Computed values

Task: estimate the r2SCAN on r2SCAN+rVV10 geometries result for an O atom (in a molecule with no bond to the surface; bonded to H and S; donating an H bond to O) of intact adsorbed MeSO3H on amorphous SiO2 with 4.1 OH per nm² (coverage 0.69 per nm²) (remark: one small patch, and a learned potential made the glass; the surface is metastable, as it has a lower form).
Answer: O Bader charge (ground state) -1.33 e, Bader charge of O with the core hole (hole charge included) -0.79 e and ΔN$_{Bader}$ of the adsorbate (core-hole state minus ground state, overestimates charge transfer) 0.11

Task: estimate the r2SCAN on r2SCAN+rVV10 geometries result for a surface O atom (bonded to 3 Al; 2.4 Å below the adsorbate-free surface's top heavy atom) beside reacted AlMe3 (split into C2H6Al (on F) and CH3 (on Al)) on am-Al$_{2}$O$_{3}$ with a surface F concentration of 7.2 at./nm² (adsorbate coverage of 0.90 per nm²) (remark: one small patch, and a learned potential made the glass; the surface is metastable, as it has a lower form; other products may be lower).
Answer: O Bader charge (ground state) -1.65 e and Bader charge of O with the core hole (hole charge included) -0.93 e

Task: estimate the r2SCAN on r2SCAN+rVV10 geometries result for a surface O atom (bonded to 2 Hf, and to Hf of the adsorbate; level with the adsorbate-free surface's top heavy atom) beside the adsorbed product of the step HfCl4 → HfCl3* + Cl* on pristine monoclinic HfO$_{2}$(-111) (adsorbate coverage of 0.76 per nm²) (remark: the product may have lower forms).
Answer: O Bader charge (ground state) -1.25 e and Bader charge of O with the core hole (hole charge included) -0.77 e

Task: estimate the r2SCAN on r2SCAN+rVV10 geometries result for an O atom (in C6H15O3Si; bonded to C and Si) of the adsorbed product of the step O-H* + Si(OEt)4 → O-Si(OEt)3* + EtOH on amorphous InGaZnO4 with 6.9 OH per nm² (coverage 0.86 per nm²) (remark: one small patch, and a learned potential made the glass; the surface is metastable, as it has a lower form; the product may have lower forms).
Answer: O Bader charge (ground state) -1.39 e, Bader charge of O with the core hole (hole charge included) -0.77 e and ΔN$_{Bader}$ of the adsorbate (core-hole state minus ground state, overestimates charge transfer) 0.10

Task: estimate the r2SCAN meta-GGA result for the C$_\text{O}$–F$_\text{O}$ pair in c-In$_{2}$O$_{3}$ (q = -1).
Answer: mean Bader charge on 2 O atoms at 3.2 Å from the defect centre -1.28 e, Bader charge on a single In atom at 3.2 Å from the defect centre, the lower of 2 distinct values there 1.71 e, q$_{Bader}$(In) for one atom 3.2 Å from the defect center (higher of 2 distinct values at this distance) 1.95 e, Bader atomic charge at a single O site (distance to defect centre: 3.3 Å) -1.30 e, Bader atomic charge at a single O site (distance to defect centre: 4.0 Å) -1.28 e and Bader atomic charge at a single O site (distance to defect centre: 4.2 Å) -1.28 e

Q: What does r2SCAN meta-GGA give for interstitial O next to interstitial O in monoclinic ZrO2 [P21/c] (charge +2, atom: O with 2 O at 1.46 to 1.50 Å and 2 Zr at 2.31 to 2.55 Å, part of the defect)?
A: The net Bader charge on O in the ground state is -0.17 e.